A15 triniobium germanide in Pm-3n, Rh atom occupying a Ge lattice site (RhGe), 1 in every 8 substituted
functional: r2SCAN+SOC
substitutional energy: 0.00 eV

uranyl difluoride in R-3m, freestanding sheet, 3 monolayers
functional: TASK
CBM depth below vacuum: 6.27 eV